First-principles data

Q: What does transition-state theory on RPBE-D3(0) on r2SCAN+rVV10 geometries give for a single Ar atom on suspended graphene containing a Stone–Wales defect (remark: not checked against measurements; bonds of the sheet break open; rough, by a factor of ten or more; no tunnelling)?
A: The base-10 logarithm of the membrane-crossing rate per opening in s⁻¹ from the gas phase at 1 bar and 25 °C is -232.3 and the base-10 logarithm of the membrane-crossing rate per opening in s⁻¹ from the gas phase at 1 bar and 400 °C is -99.8.

Task: estimate the transition-state theory on HSE06-D3(BJ) on r2SCAN+rVV10 geometries result for one C atom on a free-standing trigonal prismatic (1H) MoS2 monolayer with one top-plane S atom removed (remark: not checked against measurements; bonds of the sheet break open; new bonds form within the sheet; a lower site may be missing; only between two bound sites, not for getting free; rough, by a factor of ten or more; no tunnelling).
Answer: log₁₀ of the TST rate in s⁻¹ for crossing the sheet, starting where a guest arriving from above lands, 25 °C -58.0 and log₁₀ of the TST rate in s⁻¹ for crossing the sheet, starting where a guest arriving from above lands, 400 °C -18.4